With PBEsol, we obtain for the (100) YFe4Si2 surface (P4_2/mnm, #136) (7.0 Å thick) a near-Fermi-level density of states (DOS, window half-width ≈ 0.2 eV) of 0.884 states/eV per atom, a degree of spin polarisation around EF of -7.13 % and a highest spin moment of any atom of 1.826 Bohr magnetons.
With PBEsol, we obtain for PtAu8 (I4/mmm, #139) an enthalpy of formation of 0.01 eV per atom.
With BLYP, we obtain for Cd substituting for Pd (site 4 of 4) in Sc3Pd7 (P-1) (1 in 21) a near-Fermi-level density of states (DOS, window half-width ≈ 0.4 eV) of 0.316 states/eV per atom.
With PBEsol, we obtain for the (110) TiCo8 surface (I4/mmm, #139) (10.5 Å thick) a surface energy of 3.01 J/m^2.
With r2SCAN+rVV10, we obtain for Ta substituting for Te in Ag2TeSe4 (Pbam) (1 in 4) (remark: doubtful: it includes the strain energy of another functional's geometry) a ΔE_sub of -2.71 eV.
With HSE06, we obtain for the (101) NbV4Mn5 surface (P4/mmm, #123) (8.5 Å thick) a near-Fermi-level density of states (DOS, window half-width ≈ 0.2 eV) of 0.412 states/eV per atom.
Calculations on ScIn3GaN5 (R3m, #160) with r2SCAN yield an enthalpy of formation of -0.50 eV per atom.
Calculations on a Cu dopant on a Ga site (Cu_{Ga}) (6-fold site) in Ca2Ga2O5 (Ima2, #46) (sublattice concentration 1/8) with PBEsol yield a ΔE_sub of 3.82 eV.
Calculations on ZrHg (P4/mmm) with HSE06 yield a near-Fermi-level density of states (DOS, window half-width ≈ 0.4 eV) of 0.775 states/eV per atom.
Calculations on a P dopant on a S site (P_{S}) (site 3 of 4) in TaNb2WS8 (P-6m2, #187) (sublattice concentration 1/32) with r2SCAN+D3(BJ) (remark: doubtful: the cells may differ in a second way, such as a distortion that only some of them made, so their differences needn't come from the stated change) yield a ΔE_sub of 2.16 eV.
With r2SCAN+rVV10, we obtain for a Nb dopant on a Si site (Nb_{Si}) in Heusler MnCo2Si (sublattice concentration 1/8) a ΔE_sub of 1.83 eV.
With r2SCAN, we obtain for a neutral Zn vacancy (V_{Zn}) (site 2 of 7) in Zn7S5SeTe (R3m, #160) (vs. pure elements, 42 atoms/cell) a formation energy E_f of 2.89 eV.
Calculations on the (110) Sr3Al2Ge4 surface (C2/m, #12) (11.8 Å thick) with HSE12 yield a calculated bandgap of 0.00 eV.
With PBEsol, we obtain for an I dopant on a S site (I_{S}) (site 4 of 4) in RbIn5S8 (C2/m, #12) (sublattice concentration 1/16) a calculated widest gap in the density of states around EF of 1.233 eV and a calculated HOMO-LUMO gap of 0.000 eV.
Calculations on a neutral Cs-on-Rb antisite defect (Cs_{Rb}) in CsRbHgTe (F-43m, #216) (32 atoms per supercell) with PBE0 yield a calculated widest gap in the density of states around EF of 3.039 eV and a calculated HOMO-LUMO gap of 3.039 eV.
With MS-PBEl, we obtain for Ni3Sn4 (P-1, #2) a near-Fermi-level density of states (DOS, window half-width ≈ 0.4 eV) of 0.428 states/eV per atom.
With SCAN+rVV10, we obtain for a Re dopant on a Ge site (Re_{Ge}) in Ag2GeS3 (Cm, #8) (sublattice concentration 1/6) a total spin magnetic moment of the cell of 0.995 Bohr magnetons and a highest spin moment of any atom of 0.635 Bohr magnetons.
With LDA, we obtain for a neutral Fe vacancy (V_{Fe}) in a sheet of FePd2O6 (36 atoms per supercell) a near-Fermi-level density of states (DOS, window half-width ≈ 0.4 eV) of 0.517 states/eV per atom, a degree of spin polarisation around EF of -66.77 %, a total spin magnetic moment of the cell of 10.19 Bohr magnetons and a highest spin moment of any atom of 1.974 Bohr magnetons.
Calculations on S substituting for Se in a sheet of TeSe2 (1 in 24) with r2SCAN yield an ionization potential (IP) of 5.80 eV.
Calculations on RuMn3S6 (R-3, #148) with PBEsol (remark: not the ground state) yield a lattice parameter a of 5.667 angstrom and a c of 16.24 angstrom.
With r2SCAN, we obtain for Al3Ga5P2Sb6 (Pm) an enthalpy of formation of -0.26 eV per atom.
Calculations on a Lu dopant on a Sr site (Lu_{Sr}) in melilite-type distrontium magnesium disilicate (sublattice concentration 1/8) with HSE06 (remark: doubtful: it includes the strain energy of another functional's geometry) yield a ΔE_sub of 2.39 eV.
Calculations on a two-dimensional crystal of ordered ZrSe1.5Te0.5 (Cc, #9) (2 layers thick) with HISS+SOC yield an ionization potential (IP) of 5.72 eV.
Calculations on the (110) disilver trioxide surface (Fdd2, #43) (8.1 Å thick) with PBEsol yield a surface energy of 0.83 J/m^2.
With r2SCAN, we obtain for a neutral Pd vacancy (V_{Pd}) (10-fold site) in pašavaite (Pd3Pb2Te2) (28 atoms per supercell) a near-Fermi-level density of states (DOS, window half-width ≈ 0.4 eV) of 0.308 states/eV per atom.
Calculations on a two-dimensional crystal of platinum(IV) selenide (R-3m, #166) (3 layers thick) with rev-vdW-DF2 yield an E_vac − E_CBM of 4.84 eV.
Calculations on the (101) PtIn4 surface (P4/nbm, #125) (4.3 Å thick) with r2SCAN yield an E_vac − EF of 4.13 eV.
Calculations on a neutral Au vacancy (V_{Au}) in PtAuBi6 (C2/m, #12) (32 atoms per supercell) with AM05 yield a near-Fermi-level density of states (DOS, window half-width ≈ 0.4 eV) of 0.499 states/eV per atom.
With r2SCAN, we obtain for the (100) aluminium oxide surface (Cmc2_1, #36) (9.7 Å thick) an E_vac − E_CBM of 6.02 eV. Experiment gives Al2O3 (phase not stated) an electron affinity of 1.92 eV.
Calculations on a neutral B vacancy (V_{B}) in La4B2N5 (C2/m, #12) (vs. pure elements, 33 atoms/cell) with PBEsol yield a formation energy E_f of 3.45 eV.
Calculations on CsRbScAgF6 (R3, #146) with r2SCAN yield a bulk elastic modulus of 51 GPa.
Calculations on NiTeO4 (Imma, #74) with PBEsol (remark: not the ground state) yield a magnetic moment of 0.33 μB per atom.